SrAu5Zn in Imm2, orthorhombic was studied in r2SCAN, where its ρ_calc equals 13.70 g/cm3, its cohesive energy of the solid equals 3.36 eV atom⁻¹ and its density of states at the Fermi level equals 0.27 per eV per atom. Within r2SCAN+D4, Bi2TeS2 in R3m, rhombohedral is found to have a ρ_calc of 6.97 g/cm3 and a decomposition energy ΔE_d (compound minus competing phases) of 21 meV/atom. ZnTi4N3 in P6_3/mcm, hexagonal was studied in r2SCAN, where its ρ_calc equals 5.53 g/cm3, its decomposition energy ΔE_d (compound minus competing phases) equals 26 meV/atom, its cohesive energy of the solid equals 5.86 eV atom⁻¹ and its density of states at the Fermi level equals 0.51 per eV per atom. Within r2SCAN+rVV10, Hg2ZnTeSe2 in Cmc2_1, orthorhombic is found to have a ρ_calc of 7.30 g/cm3, a decomposition energy ΔE_d (compound minus competing phases) of 55 meV/atom and a cohesive energy of the solid of 2.19 eV atom⁻¹. Within r2SCAN+U, Y7Cu16CoO32 in P1, triclinic is found to have a ρ_calc of 6.10 g/cm3 and a decomposition energy ΔE_d (compound minus competing phases) of 28 meV/atom. Within rev-vdW-DF2, SbTe2 in P-3m1 is found to have a ρ_calc of 6.55 g/cm3, a decomposition energy ΔE_d (compound minus competing phases) of 59 meV/atom and a density of states at the Fermi level of 0.67 per eV per atom. Ca2VO3 in P-3m1 was studied in r2SCAN+U+rVV10, where its ρ_calc equals 4.07 g/cm3 and its decomposition energy ΔE_d (compound minus competing phases) equals 24 meV/atom. Within r2SCAN, LiNb5O8 in P21/c is found to have a ρ_calc of 5.31 g/cm3, a decomposition energy ΔE_d (compound minus competing phases) of 124 meV/atom and a cohesive energy of the solid of 6.50 eV atom⁻¹. LaAgCdAs2 in P3m1, trigonal was studied in r2SCAN, where its ρ_calc equals 6.95 g/cm3, its decomposition energy ΔE_d (compound minus competing phases) equals -16 meV/atom and its cohesive energy of the solid equals 3.56 eV atom⁻¹. orthorhombic NiGe in Pnma, orthorhombic (no spin) was studied in r2SCAN+rVV10, where its ρ_calc equals 8.29 g/cm3, its cohesive energy of the solid equals 4.77 eV atom⁻¹ and its density of states at the Fermi level equals 0.279 per eV per atom. Within r2SCAN, Zr7Ir2Te2 in Imm2, orthorhombic is found to have a ρ_calc of 8.69 g/cm3, a decomposition energy ΔE_d (compound minus competing phases) of 35 meV/atom, a cohesive energy of the solid of 6.12 eV atom⁻¹ and a density of states at the Fermi level of 0.88 per eV per atom. TiGaGe in Cmcm, orthorhombic was studied in r2SCAN, where its ρ_calc equals 6.66 g/cm3, its decomposition energy ΔE_d (compound minus competing phases) equals 17 meV/atom, its cohesive energy of the solid equals 4.26 eV atom⁻¹ and its density of states at the Fermi level equals 0.50 per eV per atom. Within r2SCAN, Y8Ni8CuBi7 in F-43m, cubic is found to have a ρ_calc of 8.48 g/cm3, a decomposition energy ΔE_d (compound minus competing phases) of 106 meV/atom, a cohesive energy of the solid of 4.38 eV atom⁻¹ and a density of states at the Fermi level of 0.18 per eV per atom. Ba6Cd2In in Fmmm, orthorhombic was studied in LDA, where its ρ_calc equals 5.19 g/cm3, its decomposition energy ΔE_d (compound minus competing phases) equals 3 meV/atom and its density of states at the Fermi level equals 0.88 per eV per atom. Measurements on CuSbS2 (Pnma) find a density of 5.011 g/cm³ (chalcostibite, calculated from X-ray cell). CuSbS2 in Pnma, orthorhombic was studied in r2SCAN, where its ρ_calc equals 4.64 g/cm3, its decomposition energy ΔE_d (compound minus competing phases) equals 55 meV/atom and its cohesive energy of the solid equals 3.36 eV atom⁻¹. Experiment gives CdIn2S4 (Fd-3m) a density of 4.934 g/cm³ (spinel, calculated from X-ray cell). Within r2SCAN, spinel CdIn2S4 is found to have a ρ_calc of 4.80 g/cm3, a decomposition energy ΔE_d (compound minus competing phases) of -35 meV/atom and a cohesive energy of the solid of 3.34 eV atom⁻¹. Within r2SCAN, CaGe(PO4)2 in C2/c, monoclinic is found to have a ρ_calc of 3.63 g/cm3, a decomposition energy ΔE_d (compound minus competing phases) of -6 meV/atom and a cohesive energy of the solid of 5.48 eV atom⁻¹. Sc5AsSe4 in Immm, orthorhombic was studied in r2SCAN+rVV10, where its ρ_calc equals 5.07 g/cm3, its decomposition energy ΔE_d (compound minus competing phases) equals 19 meV/atom, its cohesive energy of the solid equals 5.31 eV atom⁻¹ and its density of states at the Fermi level equals 0.53 per eV per atom. Within r2SCAN, Cu2CdSiTeS3 in Cm, monoclinic is found to have a ρ_calc of 4.83 g/cm3, a decomposition energy ΔE_d (compound minus competing phases) of 58 meV/atom and a cohesive energy of the solid of 3.58 eV atom⁻¹. Sc6Au5Zn in Cmmm, orthorhombic was studied in r2SCAN, where its ρ_calc equals 9.48 g/cm3, its decomposition energy ΔE_d (compound minus competing phases) equals 0 meV/atom, its cohesive energy of the solid equals 4.35 eV atom⁻¹ and its density of states at the Fermi level equals 0.58 per eV per atom. SrAu11Ga in C2/m, monoclinic was studied in r2SCAN, where its ρ_calc equals 15.49 g/cm3, its decomposition energy ΔE_d (compound minus competing phases) equals 7 meV/atom, its cohesive energy of the solid equals 3.48 eV atom⁻¹ and its density of states at the Fermi level equals 0.24 per eV per atom. Al2V2O7 in C2/c, monoclinic was studied in r2SCAN+U, where its ρ_calc equals 3.54 g/cm3 and its decomposition energy ΔE_d (compound minus competing phases) equals 84 meV/atom. In experiments on Cu3SbSe4 (I-42m), the density is 6 g/cm³ (298 K, pycnometric). Cu3SbSe4 in I-42m was studied in r2SCAN, where its ρ_calc equals 5.77 g/cm3, its decomposition energy ΔE_d (compound minus competing phases) equals -7 meV/atom, its cohesive energy of the solid equals 3.28 eV atom⁻¹ and its density of states at the Fermi level equals 0.25 per eV per atom. La4Pd3SnSb8 in P-42m, tetragonal (no spin) was studied in r2SCAN+rVV10, where its ρ_calc equals 7.89 g/cm3, its cohesive energy of the solid equals 4.43 eV atom⁻¹ and its density of states at the Fermi level equals 0.286 per eV per atom.